Computed values

clean Ru(0001), reaction AlMe2(OiPr) → AlMe(OiPr)* + Me* (AlMe2(OiPr) = isopropoxodimethylaluminium) at a full inhibitor layer of (dimethylamino)trimethylsilane (bound by SiMe3(NMe2) → SiC5H14N* + ½ H2; 1.9 per nm²), less one molecule per cell,, cell footprint 1.57 nm², gas pressure set to 10 Pa by transition-state theory on optB88-vdW//r2SCAN+rVV10 (remark: not checked against measurements; an unconfirmed saddle; with estimated vibrations) → log10(k_rev/s⁻¹) at 250 °C 9.9, log10 of the reactive sticking probability at 250 °C 0.0
clean W(110), reaction MoCl5 → MoCl4* + Cl* at a full inhibitor layer of p-toluidine (bound by toluidine → C7H8N* + ½ H2; 2.0 per nm²), less one molecule per cell,, cell footprint 1.48 nm², gas pressure set to 10 Pa by transition-state theory on rev-vdW-DF2//r2SCAN+rVV10 (remark: not checked against measurements; from a constrained structure, not a true saddle; other bonds change too; with estimated vibrations) → log10(k_rev/s⁻¹) at 400 °C 10.4